First-principles data

Task: estimate the r2SCAN+U result for Ba1 F6 Ni1 Sr1 (P-31c).
Answer: mean atomic volume 17.7 Å^3/atom

Task: estimate the r²SCAN result for Ca2 O28 S8 Si1 (P21/c).
Answer: average Bader charge of Ca 1.75 e, average Bader charge of Si 3.37 e, average Bader charge of S 4.01 e and average Bader charge of O -1.39 e

Q: What does r2SCAN+rVV10 give for Rb2PmHoS4 (P2/m)?
A: The formation enthalpy is -2.16 eV atom⁻¹.

Q: What does r²SCAN give for LiGaSi (F-43m)?
A: The r2SCAN Eg w/o SOC is 0.32 eV.

Task: estimate the r²SCAN result for Co1 H1 Pu1 Sb1 (P3m1).
Answer: energy separation to the next valence band of the same spin 0.01 eV

Task: estimate the r2SCAN+rVV10 result for Cl1 Mn1 S2 Sb1 (Pnma).
Answer: elastic constant C11 68.3 GPa, elastic constant C12 33.5 GPa, elastic constant C13 24.2 GPa, elastic constant C22 98.7 GPa, elastic constant C23 30.8 GPa and elastic constant C33 57.9 GPa

Q: What does r²SCAN give for Ca2 Ge3 Ni4 Rh1 (P-4m2)?
A: The principal EFG component Vzz at the Ca site is -0.68 ×10²¹ V/m², the ηQ(Ca) is 0.27, the magnitude of CQ(Ca) is 0.668 MHz, the highest pure quadrupole resonance frequency of calcium is 0.142 MHz, the principal EFG component Vzz at the Rh site is -0.40 ×10²¹ V/m² and the ηQ(Rh) is 0.00.

Task: estimate the r²SCAN result for Fe2 Ir3 Zn1 (P4/mmm).
Answer: net magnetization 1.31 T and electron spin polarisation at εF -14 %

Q: What does r2SCAN+rVV10 give for Br7 Fr3 Sn2 (I4/mmm)?
A: The conduction-band density-of-states effective mass is 0.79 m_e, the effective density of states in the conduction band at room temperature is 1.8e+19 per cm³, the energy separation to the next conduction band is 0.00 eV, the hole effective mass is 0.15 m_e, the hole density-of-states effective mass is 0.43 m_e and the effective density of states in the valence band at room temperature is 7e+18 per cm³.

Task: estimate the HSE06 result for C13H7Cl2FO2 (P21).
Answer: computed smallest valence-to-conduction band separation at the same k-point 3.68 eV and computed SOC-corrected band gap 3.68 eV

Q: What does r2SCAN+U give for Ag1 Cu1 Ir1 O4 (Imma)?
A: The magnitude of the Cu spin magnetic moment with spin-orbit coupling is 0.54 μB, the magnitude of the O spin magnetic moment with spin-orbit coupling is 0.05 μB and the total spin magnetic moment with spin-orbit coupling is 0.02 μB per formula unit.

Task: estimate the r²SCAN result for Ac3 Mg2 O9 V1 (P-3m1).
Answer: electron effective mass in the ab plane 1.8 m_e and effective mass of electrons along the crystallographic c axis 6.4 m_e

Q: What does r2SCAN+rVV10 shifted to the HSE06 gap give for Ba2SnAs2 (P21/c)?
A: The 589 nm refractive index along an indicatrix axis inclined at 7° to a is 3.26, the refractive index for 589 nm light polarised parallel to the b-axis is 3.46 and the refractive index (589 nm, nearly ⊥ ab plane) is 4.00.

Task: estimate the r²SCAN result for Ba3Au8 (Immm).
Answer: Ba 5d projected DOS at the Fermi level (states/eV per Ba atom) 0.34 and Au 5d projected DOS at the Fermi level (states/eV per Au atom) 0.051

Task: estimate the r2SCAN+rVV10 result for K2 S2 Se1 V1 (P-1).
Answer: mean atomic volume 27.9 Å^3/atom

Task: estimate the r²SCAN result for Ag1 Au3 Hf2 (P4mm).
Answer: d ln μ/d ln V of the magnetic moment μ 0.31 and bulk modulus (K) 157 GPa

Q: What does r²SCAN give for Ag6NbF12 (R-3)?
A: The mean atomic volume is 15.8 Å^3/atom.

Q: What does r²SCAN give for C1 Co1 Dy1 (P42/mmc)?
A: The average Bader charge of Dy is 1.71 e, the average Bader charge of Co is -0.06 e and the average Bader charge of C is -1.65 e.

Task: estimate the r2SCAN+U+rVV10 result for Cl8 Cs3 K1 Mn2 (P-3m1).
Answer: average spin moment per Mn atom including induced moments 5 μB

Q: What does HSE06 give for C10H10N2O2 (P21/c)?
A: The computed smallest valence-to-conduction band separation at the same k-point is 2.90 eV and the computed SOC-corrected band gap is 2.90 eV.

Task: estimate the r²SCAN result for La2CuZn3 (Pmm2).
Answer: principal EFG component Vzz at the Cu site 8.32 ×10²¹ V/m², ηQ(Cu) 0.06, magnitude of CQ(Cu) 44.3 MHz and highest pure quadrupole resonance frequency of copper 22.1 MHz

Q: What does r²SCAN give for Au1 Cu1 La2 (Pmc21)?
A: The average Bader charge of La is 1.30 e, the average Bader charge of Cu is -1.01 e and the average Bader charge of Au is -1.58 e.

Q: What does r2SCAN+U shifted to the HSE06 gap give for As2 Ce1 La1 O8 (I-4m2)?
A: The photon energy hν at the 1 per micron onset of direct absorption is 4.98 eV, the computed absorption onset energy minus bandgap is 1.33 eV, the photon energy hν at the 10 per micron onset of direct absorption is 7.36 eV, the linear absorption coefficient (direct transitions, 589 nm) is 0.00 per μm and the theoretical maximum power conversion efficiency of a 0.5 μm thick solar cell from direct absorption is 0.0 %.

Task: estimate the r²SCAN result for Ag1 Cu1 Pd6 (P4/mmm).
Answer: resistivity–mean free path product along the worst axis 7.75 ×10⁻¹⁶ Ω m² and current spin polarization 9 %